{"compound": "CdMgO3Zn", "space_group": "P21/m", "method": "r2SCAN", "calculated lowest direct bandgap [eV]": 1.87}
{"compound": "AgPd2S3", "space_group": "P-3m1", "method": "G0W0 from r2SCAN", "G0W0-corrected r2SCAN minimum direct band gap [eV]": 0.50, "r2SCAN-based G0W0 direct–fundamental gap difference [eV]": 0.14}
{"compound": "GaMo3N5", "space_group": "Pna21", "method": "r2SCAN", "largest atomic magnetic moment [Bohr magnetons]": 0.81, "magnetization [T]": 0.00, "absolute DOS spin polarization at E_F [%]": 0.00, "magnetic energy difference ΔE = E_other − E_FM (lowest-energy other order) [meV per magnetic atom]": -84}
{"compound": "B2Ir3Pa", "space_group": "P6/mmm", "method": "r2SCAN", "largest atomic magnetic moment [Bohr magnetons]": 1.49, "magnetization [T]": 0.00, "absolute DOS spin polarization at E_F [%]": 0.00, "magnetic energy difference ΔE = E_other − E_FM (lowest-energy other order) [meV per magnetic atom]": -32}
{"compound": "Ca2Y2O5", "space_group": "Pnma", "method": "r2SCAN", "formation energy [eV/atom]": -3.49}
{"compound": "Al4Rb4Si19", "space_group": "R3c", "method": "LAK", "formation energy [eV/atom]": -0.06}
{"compound": "In2O4Sn", "space_group": "Pc", "method": "r2SCAN+rVV10", "formation energy [eV/atom]": -1.74}
{"compound": "IrO6Sc2Sr", "space_group": "Pnma", "method": "r2SCAN", "net magnetization [μ_B/atom]": 0.00}